Calculated properties

La$_2$Y$_2$In$_2$O (I4/mmm) by DFT-PBEsol -> stiffness matrix element C33 103.6 GPa, stiffness matrix element C44 19.34 GPa, VRH Poisson's ratio 0.287, speed of sound (longitudinal, polycrystalline) 4.137 km s⁻¹, transverse sound velocity v$_t$ of the polycrystalline aggregate 2.261 km s⁻¹, Debye temperature from elastic wave velocities 252.3 K